{"formula": "SrCu2O3", "sg": "Cmmm", "xc": "PBEsol", "remark": "doubtful", "d_min(Cu–first shell) [Å]": 1.885}
{"formula": "monoclinic ordered CuGaS0.5Te1.5", "sg": "C2", "xc": "HSE06", "d_min(Cu–first shell) [Å]": 2.320, "maximum first-shell bond length around copper [Å]": 2.637}
{"formula": "Sc2CuAgSn2S6", "sg": "Cm", "xc": "r2SCAN", "d_min(Cu–first shell) [Å]": 2.276, "maximum first-shell bond length around copper [Å]": 2.373}
{"formula": "CuNiO2", "sg": "C2/m", "xc": "r2SCAN", "remark": "doubtful", "d_min(Cu–first shell) [Å]": 1.965, "maximum first-shell bond length around copper [Å]": 1.965}